Formula  Case  Functional  Remark  Result
surface reaction SiBr₂N(CH₃)₂_ads → N(CH₃)₂_ads + SiBr₂_ads on Mo₅Si₃(110), Si termination  -  harmonic transition-state theory on RPBE//rev-vdW-DF2  -  log10 of the forward rate constant in s⁻¹ at 200 °C 10.7; log10 of the forward rate constant in s⁻¹ at 300 °C 11.3; log10 of the forward rate constant in s⁻¹ at 400 °C 11.7; log10(k_rev/s⁻¹) at 300 °C, per site at unit coverages 4.3
reaction of adsorbed N,N'-dimethylacetamidinate with adsorbed H₂O to give adsorbed N,N'-dimethylacetamidine and adsorbed OH on Co(0001)  HMe-amd: N,N'-dimethylacetamidine, Me-amd: N,N'-dimethylacetamidinate  harmonic transition-state theory on RPBE//rev-vdW-DF2  -  log₁₀(k_1/s⁻¹), forward step, per site with θ = 1 for each adsorbed reactant, T = 200 °C 5.8; log₁₀(k_1/s⁻¹), forward step, per site with θ = 1 for each adsorbed reactant, T = 300 °C 6.7; log₁₀(k_1/s⁻¹), forward step, per site with θ = 1 for each adsorbed reactant, T = 400 °C 7.3; log10(k_rev/s⁻¹) at 300 °C, per site at unit coverages 10.6
reaction Ir(C2H4)2(Cp)* → Ir(C2H4)(Cp)* + C2H4* on Ir(111) precovered with 1.9 (Cp) per nm²  1.61 nm² surface supercell  harmonic transition-state theory on optB88-vdW//rev-vdW-DF2  the same calculation in rev-vdW-DF2 missed its lab check on clean surfaces' barriers; the layer has a lower arrangement that the search missed; the barrier may be too high, as the path starts above the reactants' lowest state; may be too fast, as any rise to the separated fragments isn't counted  log10 of the forward rate constant in s⁻¹ at 200 °C -0.2; log10 of the forward rate constant in s⁻¹ at 300 °C 2.1; log10 of the forward rate constant in s⁻¹ at 400 °C 3.7; log₁₀ of the reaction probability per gas-surface collision at 300 °C, without blocking by the layer -5.0
elimination of one N(CH₃)₂ ligand from surface-bound Al(N(CH₃)₂)2(ethylcyclopentadienyl), leaving Al(N(CH₃)₂)(ethylcyclopentadienyl)* and N(CH₃)₂* on the Al-terminated (100) face of RuAl  -  harmonic transition-state theory on optB88-vdW//rev-vdW-DF2  the same calculation in rev-vdW-DF2 missed its lab check on barriers; an adsorbate's ring lies on the surface, and has nearly left its metal  log10 of the forward rate constant in s⁻¹ at 200 °C 4.5; log10 of the forward rate constant in s⁻¹ at 300 °C 6.1; log10 of the forward rate constant in s⁻¹ at 400 °C 7.2
surface reaction cyclo[C(CH₂CH₃)CH₂CH₂CH₂CH₂](ads) → cyclo[C(CH₂CH₃)CH₂CH₂CH₂CH](ads) + H(ads) on Rh(100)  -  harmonic transition-state theory on optB88-vdW//rev-vdW-DF2  the same calculation in rev-vdW-DF2 missed its lab check on barriers  log10 of the forward rate constant in s⁻¹ at 200 °C 12.3; log10 of the forward rate constant in s⁻¹ at 300 °C 12.4; log10 of the forward rate constant in s⁻¹ at 400 °C 12.5; log10(k_rev/s⁻¹) at 300 °C, per site at unit coverages 7.0
CH₂N* → CH₂* + N* on the Al-terminated NiAl(100) surface  -  harmonic transition-state theory on rev-vdW-DF2  this method missed its lab check on barriers  log10 of the forward rate constant in s⁻¹ at 200 °C 0.1; log10 of the forward rate constant in s⁻¹ at 300 °C 2.5; log10 of the forward rate constant in s⁻¹ at 400 °C 4.1; log10(k_rev/s⁻¹) at 300 °C, per site at unit coverages -7.4
elementary step HCHO* → CH₂* + O* on the Ru(0001) surface precovered by 3.1 Me-amd nm⁻²  1.59 nm² cell, Me-amd: N,N'-dimethylacetamidinate  harmonic transition-state theory on optB88-vdW//rev-vdW-DF2  the same calculation in rev-vdW-DF2 missed its lab check on clean surfaces' barriers  log10 of the forward rate constant in s⁻¹ at 200 °C 4.4; log10 of the forward rate constant in s⁻¹ at 300 °C 5.9; log10 of the forward rate constant in s⁻¹ at 400 °C 7.0; log10(k_rev/s⁻¹) at 300 °C, per site at unit coverages -4.1
reaction Zr(CH3CH(CH2)CH3)Cl3* + H* → ZrCl3* + CH3CH(CH3)CH3* on Al-terminated D023-ZrAl3(110)  -  harmonic transition-state theory on rev-vdW-DF2  this method missed its lab check on barriers  log₁₀(k_1/s⁻¹), forward step, per site with θ = 1 for each adsorbed reactant, T = 200 °C 5.1; log₁₀(k_1/s⁻¹), forward step, per site with θ = 1 for each adsorbed reactant, T = 300 °C 6.6; log₁₀(k_1/s⁻¹), forward step, per site with θ = 1 for each adsorbed reactant, T = 400 °C 7.7; log10(k_rev/s⁻¹) at 300 °C, per site at unit coverages 7.1
O loss from MoOBr* to give MoBr* and O* on the Si-terminated (110) facet of Mo₃Si already carrying 17.7 Si adatoms per nm²  1.35 nm² surface supercell  harmonic transition-state theory on r²SCAN+rVV10//rev-vdW-DF2  the same calculation in rev-vdW-DF2 missed its lab check on clean surfaces' barriers; the surface itself rearranges; the saddle has no imaginary mode on a rigid slab; the search may have missed a lower arrangement of the layer  log10 of the forward rate constant in s⁻¹ at 200 °C 4.9; log10 of the forward rate constant in s⁻¹ at 300 °C 6.2; log10 of the forward rate constant in s⁻¹ at 400 °C 7.2
the reaction Ti(CH3)Cl3* → TiCl3* + CH3* on Al-terminated γ-TiAl(110) precovered with 6.6 C2H5 per nm²  1.37 nm² cell  harmonic transition-state theory on r²SCAN+rVV10//rev-vdW-DF2  the same calculation in rev-vdW-DF2 missed its lab check on clean surfaces' barriers; the surface itself rearranges; an adsorbed state may be short-lived; the barrier may be far too high, as the path may not begin at the reactant's lowest pose; the energy of spin polarization is rev-vdW-DF2's; the layer rearranges into a higher form than its reference, and a lower one may exist; may include a further rebuilding of the surface; the slab's lower magnetic state isn't used; may be too fast, as any rise to the separated fragments isn't counted  log10 of the forward rate constant in s⁻¹ at 200 °C -21.7; log10 of the forward rate constant in s⁻¹ at 300 °C -16.3; log10 of the forward rate constant in s⁻¹ at 400 °C -12.5
the reaction MoI2* + H* → MoI* + HI* on Mo/Si-terminated tetragonal MoSi2(110)  -  harmonic transition-state theory on rev-vdW-DF2  this method missed its lab check on barriers; a lower path, on which other bonds change too, may exist  log₁₀(k_1/s⁻¹), forward step, per site with θ = 1 for each adsorbed reactant, T = 200 °C -7.9; log₁₀(k_1/s⁻¹), forward step, per site with θ = 1 for each adsorbed reactant, T = 300 °C -4.2; log₁₀(k_1/s⁻¹), forward step, per site with θ = 1 for each adsorbed reactant, T = 400 °C -1.7; log10(k_rev/s⁻¹) at 300 °C, per site at unit coverages 11.8
reaction Sc(Me-amd)2* → Sc(Me-amd)* + Me-amd* on Sc/Si-terminated ScSi(010) (axes c < a < b)  Me-amd: N,N'-dimethylacetamidinate  harmonic transition-state theory on rev-vdW-DF2  this method missed its lab check on barriers; the saddle has no imaginary mode on a rigid slab; the barrier may be too low, as DFT didn't follow the whole path; the saddle is mainly another motion than the bond's breaking  log10 of the forward rate constant in s⁻¹ at 200 °C -14.0; log10 of the forward rate constant in s⁻¹ at 300 °C -9.4; log10 of the forward rate constant in s⁻¹ at 400 °C -6.1; log10(k_rev/s⁻¹) at 300 °C, per site at unit coverages 1.2
reaction Ni(EtCp)* + H* → Ni* + EtCpH* on Ni/Si-terminated NiSi(010) (axes b < a < c)  EtCpH: 1-ethylcyclopentadiene  harmonic transition-state theory on optB88-vdW//rev-vdW-DF2  the same calculation in rev-vdW-DF2 missed its lab check on barriers; the surface itself rearranges; only an estimate, as no saddle converged  log₁₀(k_1/s⁻¹), forward step, per site with θ = 1 for each adsorbed reactant, T = 200 °C -6.6; log₁₀(k_1/s⁻¹), forward step, per site with θ = 1 for each adsorbed reactant, T = 300 °C -3.0; log₁₀(k_1/s⁻¹), forward step, per site with θ = 1 for each adsorbed reactant, T = 400 °C -0.5; log10(k_rev/s⁻¹) at 300 °C, per site at unit coverages -4.8
the reaction Al(CH3CH(CH2)CH3)2(dmap)* → Al(CH3CH(CH2)CH3)2* + dmap* on Al/Cu-terminated θ-CuAl2(101)  dmap: 1-dimethylamino-2-propoxide  harmonic transition-state theory on RPBE//rev-vdW-DF2  the surface itself rearranges; DFT didn't follow the whole path  log10 of the forward rate constant in s⁻¹ at 200 °C 1.9; log10 of the forward rate constant in s⁻¹ at 300 °C 3.9; log10 of the forward rate constant in s⁻¹ at 400 °C 5.3; log10(k_rev/s⁻¹) at 300 °C, per site at unit coverages 3.7; common logarithm of the reaction probability per molecule striking the surface from the gas at 300 °C -16.4
dissociation of adsorbed SiH₃N(CH₃)₂ into adsorbed SiH₂N(CH₃)₂ and H on Cl-covered, Si-terminated tetragonal WSi₂(112) (8.0 Cl nm⁻²)  1.24 nm² surface supercell  harmonic transition-state theory on optB88-vdW//rev-vdW-DF2  the same calculation in rev-vdW-DF2 missed its lab check on clean surfaces' barriers; the surface itself rearranges; the layer has a lower arrangement that the search missed; may include a further rebuilding of the surface; may be too fast, as any rise to the separated fragments isn't counted  log10 of the forward rate constant in s⁻¹ at 200 °C -5.7; log10 of the forward rate constant in s⁻¹ at 300 °C -2.7; log10 of the forward rate constant in s⁻¹ at 400 °C -0.6
HCOOH(ads) → HCO(ads) + OH(ads) on O-covered Mo(110), initial O coverage 10.7 atoms nm⁻²  1.12 nm² surface supercell  harmonic transition-state theory on optB88-vdW//rev-vdW-DF2  the same calculation in rev-vdW-DF2 missed its lab check on clean surfaces' barriers; the layer rearranges into a lower form than its reference; the layer has a lower arrangement that the search missed; the barrier may be far too high, as the path may not begin at the reactant's lowest pose; counts from the reactant's rearranged layer; the top may be too high, as its layer is in a higher form than the reactant's  log10 of the forward rate constant in s⁻¹ at 200 °C 7.3; log10 of the forward rate constant in s⁻¹ at 300 °C 8.2; log10 of the forward rate constant in s⁻¹ at 400 °C 8.9
the reaction Pt(C2H4)F5* → PtF5* + C2H4* on Pt(111)  -  harmonic transition-state theory on r²SCAN+rVV10//rev-vdW-DF2  the same calculation in rev-vdW-DF2 missed its lab check on barriers; may include the slab's own magnetism  log10 of the forward rate constant in s⁻¹ at 200 °C 1.9; log10 of the forward rate constant in s⁻¹ at 300 °C 4.3; log10 of the forward rate constant in s⁻¹ at 400 °C 5.9; log10(k_rev/s⁻¹) at 300 °C, per site at unit coverages -1.3
reaction TiCpCl3* + SiH3* → TiCpCl2* + SiH3Cl* on Si-terminated C49-TiSi2(021) (axes a < c < b)  -  harmonic transition-state theory on optB88-vdW//rev-vdW-DF2  the same calculation in rev-vdW-DF2 missed its lab check on barriers; an adsorbed state has a lower form, perhaps behind a barrier; a lower minimum lies just before the saddle; only an estimate, as no saddle converged  log₁₀(k_1/s⁻¹), forward step, per site with θ = 1 for each adsorbed reactant, T = 200 °C 0.4; log₁₀(k_1/s⁻¹), forward step, per site with θ = 1 for each adsorbed reactant, T = 300 °C 2.5; log₁₀(k_1/s⁻¹), forward step, per site with θ = 1 for each adsorbed reactant, T = 400 °C 4.1
the reaction ZrBr4* + SiCl3* → ZrBr3* + SiBrCl3* on Si-terminated ZrSi2(021) (axes c < a < b)  -  harmonic transition-state theory on RPBE//rev-vdW-DF2  close to its periodic image, so may depend on the cell's size; only an estimate, as no saddle converged; further bonds break past the saddle  log₁₀(k_1/s⁻¹), forward step, per site with θ = 1 for each adsorbed reactant, T = 200 °C -4.6; log₁₀(k_1/s⁻¹), forward step, per site with θ = 1 for each adsorbed reactant, T = 300 °C -1.6; log₁₀(k_1/s⁻¹), forward step, per site with θ = 1 for each adsorbed reactant, T = 400 °C 0.5; log10(k_rev/s⁻¹) at 300 °C, per site at unit coverages 2.6
reaction Ni(CH2CHCH2)(Cp)* + H* → Ni(Cp)* + CH3CHCH2* on Al-terminated Ni2Al3(10-11)  -  harmonic transition-state theory on rev-vdW-DF2  this method missed its lab check on barriers; only an estimate, as no saddle converged  log₁₀(k_1/s⁻¹), forward step, per site with θ = 1 for each adsorbed reactant, T = 200 °C 0.7; log₁₀(k_1/s⁻¹), forward step, per site with θ = 1 for each adsorbed reactant, T = 300 °C 2.8; log₁₀(k_1/s⁻¹), forward step, per site with θ = 1 for each adsorbed reactant, T = 400 °C 4.3; log10(k_rev/s⁻¹) at 300 °C, per site at unit coverages -25.8
reaction NiCp(NO)* → Ni(cyclo[CCHCHCHCH])(NO)* + H* on Ni-terminated δ-Ni2Si(100) (axes b < a < c) precovered with 13.4 Si per nm²  1.05 nm² surface supercell  harmonic transition-state theory on optB88-vdW//rev-vdW-DF2  the same calculation in rev-vdW-DF2 missed its lab check on clean surfaces' barriers; an adsorbed state may be short-lived; the surface itself rearranges; may be too fast, as any rise to the separated fragments isn't counted  log10 of the forward rate constant in s⁻¹ at 200 °C -5.2; log10 of the forward rate constant in s⁻¹ at 300 °C -2.1; log10 of the forward rate constant in s⁻¹ at 400 °C 0.0
surface reaction Ti(CH₃)Cl₃(ads) + H(ads) → Ti(CH₃)Cl₂(ads) + HCl(ads) on N/Ti-terminated TiN(100)  -  harmonic transition-state theory on RPBE//rev-vdW-DF2  freeing the products takes more than this barrier; the path's real top is probably higher; only an estimate, as no saddle converged; a reactant or product has no intact minimum  log₁₀(k_1/s⁻¹), forward step, per site with θ = 1 for each adsorbed reactant, T = 200 °C -5.3; log₁₀(k_1/s⁻¹), forward step, per site with θ = 1 for each adsorbed reactant, T = 300 °C -1.6; log₁₀(k_1/s⁻¹), forward step, per site with θ = 1 for each adsorbed reactant, T = 400 °C 0.9
decomposition of adsorbed Mo(HBr)(NH₂)Br to adsorbed Mo(NH₂)Br and HBr over the Mo/N-terminated (001) surface of β-Mo₂N  -  harmonic transition-state theory on r²SCAN+rVV10//rev-vdW-DF2  the same calculation in rev-vdW-DF2 missed its lab check on barriers  log10 of the forward rate constant in s⁻¹ at 200 °C 11.1; log10 of the forward rate constant in s⁻¹ at 300 °C 11.4; log10 of the forward rate constant in s⁻¹ at 400 °C 11.6
HfI₄* + H* → HfI₃* + HI* on the Si-terminated HfSi(210) surface (b < c < a)  -  harmonic transition-state theory on rev-vdW-DF2  this method missed its lab check on barriers  log₁₀(k_1/s⁻¹), forward step, per site with θ = 1 for each adsorbed reactant, T = 200 °C -7.4; log₁₀(k_1/s⁻¹), forward step, per site with θ = 1 for each adsorbed reactant, T = 300 °C -3.7; log₁₀(k_1/s⁻¹), forward step, per site with θ = 1 for each adsorbed reactant, T = 400 °C -1.2; log10(k_rev/s⁻¹) at 300 °C, per site at unit coverages 7.5
decomposition of chemisorbed or physisorbed SiClI₂ to surface-bound SiClI and I on Si/Ti-terminated Ti₅Si₃(0001)  -  harmonic transition-state theory on RPBE//rev-vdW-DF2  the program warned about an electronic state  log10 of the forward rate constant in s⁻¹ at 200 °C 6.1; log10 of the forward rate constant in s⁻¹ at 300 °C 7.2; log10 of the forward rate constant in s⁻¹ at 400 °C 8.0; log10(k_rev/s⁻¹) at 300 °C, per site at unit coverages -4.6
the reaction Si3H8* → SiH3SiH2* + SiH3* on Si-terminated TaSi2(10-12) precovered with 11.8 Si per nm²  1.53 nm² cell  harmonic transition-state theory on RPBE//rev-vdW-DF2  the reactant is unbound in this method, so this means little  log10 of the forward rate constant in s⁻¹ at 200 °C -0.9; log10 of the forward rate constant in s⁻¹ at 300 °C 1.3; log10 of the forward rate constant in s⁻¹ at 400 °C 2.8
AlH(CH₃)Cl* dissociating to AlHCl* + CH₃* on Al/Cu-terminated η2 CuAl(001) in the b < c < a axis convention  -  harmonic transition-state theory on RPBE//rev-vdW-DF2  -  log10 of the forward rate constant in s⁻¹ at 200 °C 5.1; log10 of the forward rate constant in s⁻¹ at 300 °C 6.5; log10 of the forward rate constant in s⁻¹ at 400 °C 7.4; log10(k_rev/s⁻¹) at 300 °C, per site at unit coverages 6.4; common logarithm of the reaction probability per molecule striking the surface from the gas at 300 °C -0.2
dissociation of adsorbed Si₃H₈ into adsorbed SiH₃SiH₂ and SiH₃ on the Co/Si-terminated CoSi(100) surface bearing 3.4 CO per nm²  1.17 nm² surface supercell  harmonic transition-state theory on r²SCAN+rVV10//rev-vdW-DF2  the same calculation in rev-vdW-DF2 missed its lab check on clean surfaces' barriers; it may split as it lands; the barrier may be too low, as DFT didn't follow the whole path; the slab's lower magnetic state isn't used  log10 of the forward rate constant in s⁻¹ at 200 °C 5.0; log10 of the forward rate constant in s⁻¹ at 300 °C 6.4; log10 of the forward rate constant in s⁻¹ at 400 °C 7.4
AlCl₃* → AlCl₂* + Cl* on Ir-precovered Al/Ir-terminated IrAl(110) (15.6 Ir/nm²)  1.02 nm² surface supercell  harmonic transition-state theory on optB88-vdW//rev-vdW-DF2  the same calculation in rev-vdW-DF2 missed its lab check on clean surfaces' barriers; an adsorbed state may be short-lived; may be too fast, as any rise to the separated fragments isn't counted  log10 of the forward rate constant in s⁻¹ at 200 °C 10.3; log10 of the forward rate constant in s⁻¹ at 300 °C 10.7; log10 of the forward rate constant in s⁻¹ at 400 °C 11.0
Al(CH₃)₂Cl* ⟶ Al(CH₃)Cl* + CH₃* on Al/Sc-terminated Al₃Sc(111) with an Br areal density of 7.7 atoms per nm²  1.16 nm² surface supercell  harmonic transition-state theory on rev-vdW-DF2  this method missed its lab check on clean surfaces' barriers; may be too fast, as any rise to the separated fragments isn't counted  log10 of the forward rate constant in s⁻¹ at 200 °C -9.2; log10 of the forward rate constant in s⁻¹ at 300 °C -5.8; log10 of the forward rate constant in s⁻¹ at 400 °C -3.5; log₁₀ of the reaction probability per gas-surface collision at 300 °C, without blocking by the layer -18.7
reaction SiH3CH3* → SiH2CH3* + H* on Si-terminated IrSi(011) (axes b < a < c) precovered with 2.5 CH2CHCH2 per nm²  1.57 nm² surface supercell  harmonic transition-state theory on r²SCAN+rVV10//rev-vdW-DF2  the same calculation in rev-vdW-DF2 missed its lab check on clean surfaces' barriers  log10 of the forward rate constant in s⁻¹ at 200 °C 9.4; log10 of the forward rate constant in s⁻¹ at 300 °C 9.7; log10 of the forward rate constant in s⁻¹ at 400 °C 9.9; log10(k_rev/s⁻¹) at 300 °C, per site at unit coverages -9.1
elementary step SiH₃N(CH₃)₂* → N(CH₃)₂* + SiH₃* over the Si termination of CoSi₂(111) covered by an additional 16.1 Si atoms per nm²  1.12 nm² surface supercell  harmonic transition-state theory on RPBE//rev-vdW-DF2  may be too fast, as any rise to the separated fragments isn't counted; the reactant is unbound in this method, so this means little  log10 of the forward rate constant in s⁻¹ at 200 °C 9.2; log10 of the forward rate constant in s⁻¹ at 300 °C 9.8; log10 of the forward rate constant in s⁻¹ at 400 °C 10.2